- amorphous HfO₂ with 6.7×10¹⁴ OH/cm², reaction HfCl4 → HfCl3* + Cl* at a full inhibitor layer of dichlorodimethylsilane (bound by SiMe2Cl2 + H* → SiC2H6Cl* + HCl; 3.3 per nm²), less one molecule per cell,, A = 1.19 nm² per cell: r2SCAN+rVV10 (remark: not checked against measurements; one patch of a glass that a learned potential made) reaction energy from the separated reactants to the adsorbed products -1.19 eV
- TiN(111) covered by a complete O layer continuing the N sublattice, with H on one third of the O atoms, reaction O-H* + MoO2(acac)2 → O-MoO2(acac)* + Hacac (MoO2(acac)2 = bis(acetylacetonato)dioxomolybdenum), cell footprint 1.62 nm², gas pressure set to 10 Pa: transition-state theory on r2SCAN+rVV10 (remark: this method missed its lab check on sticking probabilities; a structure isn't fully relaxed; includes a rearrangement of the surface; other bonds change too; the path was followed in a higher electronic state) activation energy for reaction out of the adsorbed state from the Arrhenius equation at 250 °C 1.65 eV, log10 of the first-order pre-exponential factor for reaction of the adsorbed species in s⁻¹ at 250 °C 13.0, decadic logarithm of the rate coefficient in s⁻¹ for reaction out of the adsorbed state at 250 °C -2.9
- clean (110) facet of W, reaction [C4H9S]* + ZrCl4 → Cl* + [C4H9S]ZrCl3* at a full inhibitor layer of butanethiol (bound by BuSH → C4H9S* + ½ H2; 6.1 per nm²), less one molecule per cell,, A = 1.48 nm² per cell: r2SCAN+rVV10 (remark: not checked against measurements; the reference layer relaxed to a lower form; the top may be a constrained point on the way into the layer) apparent activation energy relative to the separated reactants 0.39 eV
- bare Cu(100), reaction [C4H9S]* + Ru(EtCp)2 → EtCp* + [C4H9S]Ru(EtCp) (Ru(EtCp)2 = bis(ethylcyclopentadienyl)ruthenium) at a full inhibitor layer of butanethiol (bound by BuSH → C4H9S* + ½ H2; 5.9 per nm²), less one molecule per cell,, 1.01 nm² cell: optB88-vdW//r2SCAN+rVV10 (remark: not checked against measurements; a higher saddle may lie on the way; an inhibitor lifts off the surface, over an unknown barrier; from a constrained structure, not a true saddle; includes a rearrangement of the surface; the reference layer relaxed to a lower form; the top may be a constrained point on the way into the layer) apparent activation energy relative to the separated reactants 2.31 eV
- amorphous SiO₂ with 4.1 OH/nm² after O-H* + Ru(cymene)(chd) → O-Ru(cymene)(chd·H)*, reaction Ru(cymene)(chd·H)* + H2 → Ru(chd·H)(H2)* + cymene (with further changes of bonds), A = 1.45 nm² per cell: HSE06-D3(BJ)//r2SCAN+rVV10 (remark: not checked against measurements; a lower path may exist; one patch of a glass that a learned potential made; the precursor's own reaction is doubtful; the saddle covers only part of the step; the slab has a lower form) activation energy from the adsorbed state 1.30 eV, apparent activation energy relative to the separated reactants 1.14 eV
- β-Si3N4(0001) with 6.0 OH and 6.0 NH per nm², carrying the product of O-H* + Ru(EtCp)(NC4H4) → O-Ru(EtCp)* + pyrrole, reaction Ru(EtCp)* + H2 → RuH* + EtCpH, cell footprint 1.50 nm², gas pressure set to 10 Pa: transition-state theory on HSE06-D3(BJ)//r2SCAN+rVV10 (remark: not checked against measurements; a spin crossing wasn't calculated; the saddle may be that of another motion; the slab has a lower form; with estimated vibrations) decadic logarithm of the rate coefficient in s⁻¹ for reaction out of the adsorbed state at 250 °C -30.4
- clean (0001) facet of Ru, reaction C2H5S* + H2 → C2H6S + H* at a full inhibitor layer of diethyl sulfide (bound by Et2S → C2H5S* + C2H5*; 2.5 per nm²), A = 1.57 nm² per cell: RPBE//r2SCAN+rVV10 (remark: r2SCAN+rVV10 missed its lab check on layers' densities and losses; the reference surface relaxed to a lower form) apparent activation energy relative to the separated reactants 1.25 eV, reaction energy from the separated reactants to the adsorbed products 1.20 eV, ΔE, separated reactants → separated products 0.49 eV, energy of desorption of the volatile product -0.71 eV